Calculations on a surface Zr atom (bonded to 6 O, and to I of the adsorbate; 1.5 Å below the adsorbate-free surface's top heavy atom; one of 2 alike) beside intact adsorbed HfI4 on ZrO2(-111) (monoclinic, hydroxylated, bridging OH at 4.5 nm⁻²) (coverage 0.75 per nm²) with r2SCAN ΔSCF on r2SCAN+rVV10 geometries (remark: its lab check passed, but had no case like this; a bond of the surface opens; less sure for a transition metal in a compound) yield a core-level Zr 3d5/2 binding-energy shift (relative to the substrate's own line) of 0.07 eV, an initial-state part of the Zr 3d5/2 shift (relative to the substrate's own line) of 0.13 eV and a final-state (screening) part of the Zr 3d5/2 shift (relative to the substrate's own line) of -0.06 eV.